Simulation summary

the third transition state in the aqueous cleavage of the B-N bond of B(NH2)(OH)-NHB(NH2)2 (a cluster model of boron nitride) by water (helped by H3PO4), 3 further explicit waters, etchant at 1 mol/L, associative path; at this point: H transfer by B3LYP-D4/C-PCM => B(central)–N(leaving) bond length 1.572 angstrom, magnitude of the imaginary vibrational frequency 1067 1/cm